With r2SCAN+SOC, we obtain for Mo2 Rh3 Ru1 Si2 [I4mm] (remark: doubtful: the cell and its end members may not have kept one structure) an energy of mixing from MoRu2Si and MoRh2Si in the P4/mmm structure of -19.92 meV/atom.